Computed values

When a neutral Sb vacancy defect (Vac_Sb) in AlSb (32-atom cell, Sb-rich growth conditions) is calculated with MACE-MPA-0 (machine-learned potential), the formation energy is 2.9 eV.